DFT results

Calculations on CrO5P (space group P4/n, tetragonal) with r2SCAN+U+rVV10 yield a magnetization M of 0.14 μ_B/atom.

With r2SCAN+rVV10, we obtain for NiY2Zn(1 0 -1) (space group P21/m, monoclinic) (no spin) a γ_surf of 1.09 J/m2.

With DFT-r2SCAN, we obtain for 1T-PtSe2 (wavelength: 633, thickness: 10) a reflectance at 633 nm of 48 %, a −Re(ε)/Im(ε) at a wavelength of 633 nm of 0.00, a lightness L* of 74, a CIELAB red–green component of 2, a b* of -5 and a C* value in CIELAB colour space of 5.

Calculations on Al2CS (space group I-42d, tetragonal) with strained cells' stresses (r2SCAN+rVV10) yield an input longitudinal modulus for the AMSET calculation of 222 GPa.

Calculations on ZrCuGe2 (space group P4/nmm) with DFT-r2SCAN yield a density of 7.55 g/cc, an energy above the convex hull of competing phases of -15 meV atom⁻¹, an E_coh of 4.84 eV/atom and a DOS at the Fermi level of 0.40 per eV per atom.

With isotropic Eliashberg theory in r2SCAN, we obtain for As3Sc4Se (space group Cmmm, orthorhombic) an isotropic Eliashberg T_c of 0.0 K.

With DFT-r2SCAN, we obtain for As2Be (space group I4122, tetragonal) a density of 4.85 g/cc, an energy above the convex hull of competing phases of 256 meV atom⁻¹ and an E_coh of 3.16 eV/atom.

Calculations on pyrochlore Lu2Mn2O7 with DFT-HSE06 yield a computed VBM–CBM gap of 2.79 eV.

With r2SCAN, intrinsic part, bands filled at 300 K, we obtain for OsPt4 (space group R-3m, rhombohedral) a SHC for spin along the spin-current direction (r2SCAN) of 345 ħ/e S/cm and a spin Hall conductivity σ_SH from the r2SCAN meta-GGA of 1263 ħ/e S/cm.

Calculations on HgGa4Sb4Te (space group Cm) (temperature: 600, bands: hse06, doping: 19) with Boltzmann transport with scattering in proportion to the density of states (r2SCAN's bands fitted to HSE06's, with spin-orbit coupling) yield a Seebeck coefficient α at 600 K for 10¹⁹ cm⁻³ electron doping with relaxation time τ ∝ 1/DOS of 15 μV/K and a Seebeck coefficient at 600 K and a hole concentration of 10¹⁹ cm⁻³ (scattering rate proportional to the DOS) of 204 μV/K.

Calculations on ordered Cd0.5Zn0.5S (space group P-4m2, tetragonal) with PBEsol, with HSE06's band energies yield an n-type weighted mobility μ_n(m_d*/m_0)^(3/2) of 32 cm²/(V s) and a mobility of electrons along the unique axis c of a uniaxial crystal of 390 cm²/(V s).

Calculations on Ca3Mg5O24Si8 (space group P1, triclinic) with DFT-HSE06 (remark: without LO-TO splitting) yield a maximum zone-center phonon frequency (no LO-TO splitting) of 1137 cm^-1.